In experiments on BiVO4 (I41/a), a = 5.147, c = 11.722 Å (tetragonal scheelite type). In experiments on BiVO4 (pucherite, Pbcn), the density is 6.69 g/cm³. Calculations on tetragonal scheelite BiVO4 with HSE06 hybrid DFT yield a lattice parameter along the a axis of 5.115 Å, a c-axis lattice parameter of 11.63 Å, a crystal density of 7.073 g cm⁻³ and a mean nearest-neighbour distance of 1.833 Å.
Calculations on orthorhombic Si4 Ti2 W1 Zr1 in Pmmm with DFT (PBEsol) yield a ΔHf of -0.43 eV/atom.
With rSCAN, we obtain for tetragonal Co1 Ga4 Mn3 in P4/mmm a net magnetic moment μ of 0.97 μ_B/atom.
With DFT (PBEsol), we obtain for trigonal Ba3 Fe2 Se9 Sr1 in P3m1 (remark: not the ground state) a cell volume per atom of 27.8 Å3/atom.